Calculated properties

When K2TaNbO6 (Imm2) is calculated with GGA-PBEsol, the highest zone-centre vibration of the computed cell is 901.0 cm⁻¹.
We ran GGA-PBEsol on B3P2Sb (Imm2) and found that its highest zone-centre vibration of the computed cell is 789.8 cm⁻¹.
We ran MACE-MPA-0 (machine-learned potential) on VNbWC3 (I4mm) and found that its highest zone-centre vibration of the computed cell is 718.2 cm⁻¹.
We ran LDA on Cs2InGaSe4 (C2) and found that its highest zone-centre vibration of the computed cell is 265.2 cm⁻¹ and its energy of mixing from CsGaSe2 and CsInSe2 in the C2/c structure is 4.524 meV/atom.
When Cs4Ca2TeS3 (Cm) is calculated with HSE, the highest zone-centre vibration of the computed cell is 294.8 cm⁻¹ and the energy of mixing from Cs2CaTe2 and Cs2CaS2 in the Ibam structure is 4.763 meV/atom.
When Zr2P2TeSe (Imm2) is calculated with GGA-PBEsol, the highest zone-centre vibration of the computed cell is 343.8 cm⁻¹.
When In4SbPBi2 (I-4) is calculated with r²SCAN, the highest zone-centre vibration of the computed cell is 288.8 cm⁻¹ and the energy of mixing from In2SbBi and In2PBi in the I-42d structure is 7.114 meV/atom.
We ran PET-MAD-S 1.6 (machine-learned potential) on Rb2KWS4 (I-42m) and found that its highest zone-centre vibration of the computed cell is 421.1 cm⁻¹.
We ran EAM (force field) on Pt3AuAl8 (Pm-3m) and found that its highest zone-centre vibration of the computed cell is 276.9 cm⁻¹ and its energy of mixing from AuAl2 and PtAl2 in the Fm-3m structure is 44.45 meV/atom.
We ran r²SCAN on Na2CdSnS4 (I-4) and found that its highest zone-centre vibration of the computed cell is 349.1 cm⁻¹.
When SrCa2I6 (P-6) is calculated with r²SCAN, the highest zone-centre vibration of the computed cell is 131.3 cm⁻¹.
When Ag2TiS3 (Cc) is calculated with HSE, the highest zone-centre vibration of the computed cell is 456.0 cm⁻¹.
When ZnAl2Se2S2 (P2) is calculated with r²SCAN, the highest zone-centre vibration of the computed cell is 453.6 cm⁻¹ and the energy of mixing from ZnAl2Se4 and ZnAl2S4 in the P-42m structure is 5.903 meV/atom.
We ran MACE-MPA-0 (machine-learned potential) on TaN (P6_3/mmc) and found that its highest zone-centre vibration of the computed cell is 505.3 cm⁻¹.
When SrCuAgTe2 (I-4m2) is calculated with PET-OMat-S (machine-learned potential), the highest zone-centre vibration of the computed cell is 142.2 cm⁻¹ and the energy of mixing from SrAg2Te2 and SrCu2Te2 in the I4/mmm structure is 30.08 meV/atom.
When Cs2HfCl6 (Fm-3m) is calculated with r²SCAN, the highest zone-centre vibration of the computed cell is 325.6 cm⁻¹.